formula  symmetry  case  method  remark  work function [eV]
MgSc$_{2}$Mn  #123  (110) surface plane, d$_{slab}$ = 8.9 Å  HSE  doubtful  3.52
MoPt2Ag  P4/mmm  (110) surface, 5.9 Å film  GGA-PBEsol  -  4.94
LaRuGe  #129  (100) surface plane, d$_{slab}$ = 8.6 Å  DFT-LDA  -  3.50
NbW  -  (111) film, about 7 Å thick, with Mo for the outermost Nb  GGA-PBEsol  -  4.24
Ag$_{2}$GeSbS$_{4}$  #31  (010) surface plane, d$_{slab}$ = 12.0 Å  HSE  doubtful  4.71
Hf$_{2}$Co$_{2}$Au  #127  (100) surface plane, d$_{slab}$ = 6.9 Å  GGA-PBEsol  -  3.78
V4WRu  Cmmm  (100) surface, 6.3 Å film  HSE  -  4.80
SrSc$_{4}$Zn$_{5}$  -  (110) thin film, roughly 7 angstroms thick, using the ordered phase's crystallographic axes, outermost strontium atoms replaced by barium  GGA-PBEsol  -  3.38